Simulation summary

DFT-PBEsol predicts that a nanosheet of GaGeSbTe4 (+1.2% biaxial strain in its plane) has a ΔE vs. the undeformed cell of 0.526 meV/atom and a mean in-plane 2D stress (positive = tensile) of 1.226 N/m. GW (G0W0@LDA) predicts that zinc-blende BeS (F-43m) has a calculated direct gap Eg,dir of 7.135 eV.